Simulation summary

| compound | symmetry | system | method | result | measured |
|---|---|---|---|---|---|
| 4Hb-TaS2 | - | +1% biaxial strain in the (0001) plane, other dimensions held | optB88-vdW | DOS near EF (about ±0.4 eV) 0.568 states/eV per atom; strain energy per atom 2.849 meV per atom; average in-plane normal stress (+ tensile, − compressive) 2.256 GPa | - |
| monoclinic VWSb4 | Cm, no. 8 | - | r2SCAN | DOS near EF (about ±0.2 eV) 0.456 states/eV per atom | - |
| L12 MnNi3 | Pm-3m | +2% uniaxial strain along [110], other dimensions held | HSE06 | DOS near EF (about ±0.2 eV) 0.328 states/eV per atom; spin polarization ratio near the Fermi energy -26.31 %; maximum site-projected spin moment 3.971 μB; strain energy per atom 4.051 meV per atom; longitudinal stress in uniaxial tension (+) or compression (−) 5.303 GPa | unstrained MnNi3 (Pm-3m): ordered moment = 3.18 μB (powder, for Mn, ordered, W = 0.905, neutron diffraction) |
| rhombohedral ordered LiMg0.5Hg0.5N | R3m, no. 160 | - | PBEsol | heat of formation -0.22 eV per atom | - |